First-principles data

When Nb2MnFe3 [P63/mmc] is calculated with DFT-PBEsol (remark: the magnetic order is undecided), the net magnetic moment μ is 0.17 μB per atom. When Ni₄Cu₃Al [I4/mmm] is calculated with DFT (r2SCAN), the net magnetic moment μ is 0.00 μB per atom. When Zn2WO4 [C2/c] is calculated with PBE0, the net magnetic moment μ is 0.00 μB per atom. When HfBi₂ [Pnnm] is calculated with r2SCAN+rVV10, the net magnetic moment μ is 0.00 μB per atom. We ran DFT (r2SCAN) on ordered In₀.₅Al₀.₅N [Pmc2₁] and found that its net magnetic moment μ is 0.00 μB per atom. We ran DFT-PBEsol on BaLa₅Te₈ [I4̄] and found that its net magnetic moment μ is 0.00 μB per atom. When Li₂CeCl₆ [P3̄1m] is calculated with r2SCAN+rVV10, the net magnetic moment μ is 0.00 μB per atom. When CuCd₂GaS₄ [I4̄] is calculated with DFT (r2SCAN), the net magnetic moment μ is 0.00 μB per atom. We ran DFT (r2SCAN) on Ni₅Cu₃ [R3̄m] and found that its net magnetic moment μ is 0.34 μB per atom. When ordered Sc₁.₅Al₀.₅N [P6₃/mmc] is calculated with hybrid DFT (HSE06), the net magnetic moment μ is 0.00 μB per atom. When wurtzite InP [P6₃mc] is calculated with DFT (r2SCAN), the net magnetic moment μ is 0.00 μB per atom. We ran DFT (r2SCAN) on Cs2TeO2F4 [I4/mmm] and found that its net magnetic moment μ is 0.00 μB per atom. We ran DFT (r2SCAN) on TlAsO₂ [Pbcm] and found that its net magnetic moment μ is 0.00 μB per atom. When Nb₅Bi [C2/m] is calculated with DFT (r2SCAN), the net magnetic moment μ is 0.00 μB per atom. When wolframite InTaO₄ [P2/c] is calculated with DFT (r2SCAN), the net magnetic moment μ is 0.00 μB per atom. We ran r2SCAN+U on Hf₂MoO₆ [P1̄] (remark: the magnetic order is undecided) and found that its net magnetic moment μ is 0.22 μB per atom. When ScNbRu₂ [Fm3̄m] is calculated with DFT (r2SCAN), the net magnetic moment μ is 0.00 μB per atom. When BiCd₂VO₆ [Cmc2₁] is calculated with DFT (r2SCAN), the net magnetic moment μ is 0.00 μB per atom. When Hf₂In₃C₄ [P6₃/mmc] is calculated with DFT (r2SCAN), the net magnetic moment μ is 0.00 μB per atom. When LaScGe [I4/mmm] is calculated with DFT-PBEsol, the net magnetic moment μ is 0.00 μB per atom. We ran DFT (r2SCAN) on Dy₂HfO₅ [Cmcm] (remark: 4f moments left out) and found that its net magnetic moment μ is 0.00 μB per atom. When NbBe [Cmcm] is calculated with DFT (r2SCAN), the net magnetic moment μ is 0.00 μB per atom. We ran r2SCAN+rVV10 on RbAuBi₂ [Cmcm] and found that its net magnetic moment μ is 0.00 μB per atom. When In₂Se₅ [C2] is calculated with r2SCAN+rVV10, the net magnetic moment μ is 0.00 μB per atom. We ran r2SCAN+U on Li₅Ni₃Ti₂O₁₀ [P1̄] (remark: the magnetic order is undecided) and found that its net magnetic moment μ is 0.25 μB per atom. When HoBi [Fm-3m] is calculated with DFT (r2SCAN) (remark: 4f moments left out), the net magnetic moment μ is 0.00 μB per atom. We ran HSE06+D3 on HgIn4As4Se [R3m] and found that its net magnetic moment μ is 0.00 μB per atom. When BaFeIrAs₂ [I4̄m2] is calculated with DFT (r2SCAN), the net magnetic moment μ is 0.00 μB per atom. When Ca₃CdO₄ [Cmmm] is calculated with DFT (r2SCAN), the net magnetic moment μ is 0.00 μB per atom. When chalcopyrite CuGaTe2 [I-42d] is calculated with DFT-PBEsol, the net magnetic moment μ is 0.00 μB per atom. When DyCoSn [Pnma] is calculated with DFT-PBEsol (remark: 4f moments left out; the magnetic order is undecided), the net magnetic moment μ is 0.00 μB per atom. When ordered Ge₀.₇₅Si₀.₂₅O₂ [P3₂21] is calculated with r2SCAN0, the net magnetic moment μ is 0.00 μB per atom.